First-principles data

In₃WO₇ (P1) | DFT-HSE06 | maximum magnitude of the atomic-sphere moment μ(W): 0.36 Bohr magnetons
tetragonal Ruddlesden–Popper Ca₃Mn₂O₇ | DFT-HSE06 | maximum magnitude of the atomic-sphere moment μ(Mn): 2.50 Bohr magnetons
Ca₆VO₈ (I4/mmm) | DFT-HSE06 | maximum magnitude of the atomic-sphere moment μ(V): 0.82 Bohr magnetons
Bi₂CoPdO₆ (P2₁/c) | DFT-HSE06 | maximum magnitude of the atomic-sphere moment μ(Co): 2.58 Bohr magnetons
Ti₂Se (C2/m) | DFT-HSE06 | maximum magnitude of the atomic-sphere moment μ(Ti): 0.98 Bohr magnetons
Rb4CaMn3F12 (Im-3m) | DFT-HSE06 | maximum magnitude of the atomic-sphere moment μ(Mn): 4.24 Bohr magnetons
Cs₂MoCl₄F₂ (C2/m) | DFT-HSE06 | maximum magnitude of the atomic-sphere moment μ(Mo): 1.03 Bohr magnetons
Ac₃ZnFe₂O₉ (P3̄m1) | DFT-HSE06 | maximum magnitude of the atomic-sphere moment μ(Fe): 3.77 Bohr magnetons
CsKHgF₆ (P3m1) | DFT-HSE06 | maximum magnitude of the atomic-sphere moment μ(Hg): 0.59 Bohr magnetons | maximum magnitude of the atomic-sphere moment μ(F): 0.25 Bohr magnetons
Ni₃Fe₂Ti(PO₄)₆ (R3) | DFT-HSE06 | maximum magnitude of the atomic-sphere moment μ(Fe): 4.14 Bohr magnetons | maximum magnitude of the atomic-sphere moment μ(Ni): 1.85 Bohr magnetons | maximum magnitude of the atomic-sphere moment μ(O): 0.19 Bohr magnetons
Ba₂ScMoO₆ (I4/mmm) | DFT-HSE06 | maximum magnitude of the atomic-sphere moment μ(Mo): 0.49 Bohr magnetons
YICl (C2/m) | DFT-HSE06 | maximum magnitude of the atomic-sphere moment μ(Y): 0.34 Bohr magnetons
AgPb₂IrO₆ (R3) | DFT-HSE06 | maximum magnitude of the atomic-sphere moment μ(Ir): 0.83 Bohr magnetons | maximum magnitude of the atomic-sphere moment μ(O): 0.14 Bohr magnetons
Ba₂TiVS₆ (P3̄m1) | DFT-HSE06 | maximum magnitude of the atomic-sphere moment μ(V): 0.82 Bohr magnetons
CuAuF4 (P-1) | DFT-HSE06 | maximum magnitude of the atomic-sphere moment μ(Cu): 0.80 Bohr magnetons | maximum magnitude of the atomic-sphere moment μ(Au): 0.58 Bohr magnetons | maximum magnitude of the atomic-sphere moment μ(F): 0.13 Bohr magnetons
PbCr₃(BO₃)₄ (R32) | DFT-HSE06 | maximum magnitude of the atomic-sphere moment μ(Cr): 2.40 Bohr magnetons | maximum magnitude of the atomic-sphere moment μ(Pb): 0.16 Bohr magnetons
elpasolite Cs₂NaYbBr₆ | DFT-HSE06 | maximum magnitude of the atomic-sphere moment μ(Yb): 0.98 Bohr magnetons
CuNi4S8 (F-43m) | DFT-HSE06 | maximum magnitude of the atomic-sphere moment μ(Ni): 0.61 Bohr magnetons | maximum magnitude of the atomic-sphere moment μ(S): 0.16 Bohr magnetons
GaCrWO₆ (P4₂nm) | DFT-HSE06 | maximum magnitude of the atomic-sphere moment μ(Cr): 2.44 Bohr magnetons
CaMn₆SiO₁₂ (I4₁/acd) | DFT-HSE06 | maximum magnitude of the atomic-sphere moment μ(Mn): 3.40 Bohr magnetons
NaLiIrCl₆ (P3̄1c) | DFT-HSE06 | maximum magnitude of the atomic-sphere moment μ(Ir): 0.60 Bohr magnetons
AgPb₂TeO₆ (R3) | DFT-HSE06 | maximum magnitude of the atomic-sphere moment μ(O): 0.18 Bohr magnetons | maximum magnitude of the atomic-sphere moment μ(Pb): 0.15 Bohr magnetons
BaWF₆ (C2/m) | DFT-HSE06 | maximum magnitude of the atomic-sphere moment μ(W): 0.92 Bohr magnetons
FrRa₂Co₂F₉ (R3m) | DFT-HSE06 | maximum magnitude of the atomic-sphere moment μ(Co): 2.63 Bohr magnetons
ZnMnSn₂O₆ (R3) | DFT-HSE06 | maximum magnitude of the atomic-sphere moment μ(Mn): 4.21 Bohr magnetons
Cu2TaSe4 (P-42m) | DFT-HSE06 | maximum magnitude of the atomic-sphere moment μ(Se): 0.13 Bohr magnetons | maximum magnitude of the atomic-sphere moment μ(Cu): 0.12 Bohr magnetons
Co₃Fe₄(PO₄)₆ (P1̄) | DFT-HSE06 | maximum magnitude of the atomic-sphere moment μ(Fe): 4.01 Bohr magnetons | maximum magnitude of the atomic-sphere moment μ(Co): 2.65 Bohr magnetons | maximum magnitude of the atomic-sphere moment μ(O): 0.12 Bohr magnetons
MoIBr₃ (C2/m) | DFT-HSE06 | maximum magnitude of the atomic-sphere moment μ(Mo): 1.58 Bohr magnetons
CaMgVF₆ (P3̄1c) | DFT-HSE06 | maximum magnitude of the atomic-sphere moment μ(V): 2.28 Bohr magnetons
K3Ce2HgS6 (C2/m) | DFT-HSE06 | maximum magnitude of the atomic-sphere moment μ(Ce): 0.65 Bohr magnetons
RbFe(SeO₄)₂ (P321) | DFT-HSE06 | maximum magnitude of the atomic-sphere moment μ(Fe): 4.11 Bohr magnetons
Suzuki-type Na₆FeCl₈ | DFT-HSE06 | maximum magnitude of the atomic-sphere moment μ(Fe): 3.65 Bohr magnetons